According to PET-OMat-S (machine-learned potential), intermetallic Fe₄CoNi₃ (P4mm, #99) (remark: without LO-TO splitting) has a highest phonon wavenumber at q = 0 (without LO–TO splitting) of 302 cm-1.
According to SevenNet-l3i5 (machine-learned potential), ordered Ta₀.₂₅Nb₀.₇₅Co₂ (R3m, #160) (remark: without LO-TO splitting) has a highest phonon wavenumber at q = 0 (without LO–TO splitting) of 330 cm-1.
According to GFN1-xTB (tight binding), NbWMo₂S₈ (niobium tungsten molybdenum sulfide) (Pmm2, #25) (remark: without LO-TO splitting) has a highest phonon wavenumber at q = 0 (without LO–TO splitting) of 426 cm-1.
At the PET-MAD-S 1.6 (machine-learned potential) level, ordered InTe₀.₇₅S₀.₂₅ (Cmmm, #65) (remark: without LO-TO splitting) shows a highest phonon wavenumber at q = 0 (without LO–TO splitting) of 300 cm-1.
According to vdW-DF2, RuCuAl (F-43m) (+3% biaxial strain in the (111) plane) (remark: without LO-TO splitting) has a highest phonon wavenumber at q = 0 (without LO–TO splitting) of 247 cm-1.
According to DFT (LDA), 3R graphite (C) (-1% (0001) biaxial strain) (remark: without LO-TO splitting) has a highest phonon wavenumber at q = 0 (without LO–TO splitting) of 1661 cm-1. Experiment gives unstrained C (diamond, Fd-3m) a highest zone-centre phonon of 1332.3 cm⁻¹ (triply degenerate, only first-order mode, Raman).
At the DFT-r2SCAN level, PbSrSn₂O₆ (lead strontium tin oxide) (Fm3̄m, #225) (remark: without LO-TO splitting) shows a highest phonon wavenumber at q = 0 (without LO–TO splitting) of 821 cm-1.
According to DFT-PBE, HgCdSeTe (R3m, #160) (remark: without LO-TO splitting) has a highest phonon wavenumber at q = 0 (without LO–TO splitting) of 149 cm-1.